a mean-field microkinetic model on RPBE//rev-vdW-DF2 (worse than guessing on published processes) gives thermal atomic layer deposition of molybdenum on the Mo(110) surface using sequential pulses of Mo(EtCp)2H2 and NH3 (doses: 10 Pa for 2 s then 100 Pa for 10 s, with 5 s purges) (remark: this model missed its lab check; the precursor already loosens a ligand as it lands; the model has no sink for the precursor's carbon, so any that stays limits growth; no growth of Mo, with solid C favoured; that may be false, as this functional puts deposition too far uphill; the precursor alone deposits more if its residues can form a compound) a net Mo growth per cycle (300 °C) of 0.00 atoms/nm² and a net Mo growth per cycle (400 °C) of 0.00 atoms/nm².